Q: What does hybrid DFT (HSE06) give for Tl₃PbF₅ (I4)?
A: The computed E_g (direct) is 3.41 eV.